HSE06 predicts that a substitutional cadmium impurity at the gold site (Cd_Au) in Pt3Au2 (P-3m1, trigonal) (1 in 14) (remark: doubtful: it includes the strain energy of another functional's geometry) has a substitution energy of -1.26 eV. HSE06 gives a substitutional strontium impurity at the calcium site (Sr_Ca) in Ca2Pd3Al4Ge (P-4m2, tetragonal) (1 in 8) a substitution energy of 0.11 eV. PET-OMat-S (machine-learned potential) gives Nb substituting for Ti in TiW7 (P-4m2) (1 in 4) a substitution energy of 0.26 eV. r2SCAN+D3(BJ) predicts that a substitutional sodium impurity at the magnesium site (Na_Mg) (site 1 of 3) in wadsleyite (magnesium orthosilicate) (1 in 8) has a substitution energy of 4.81 eV.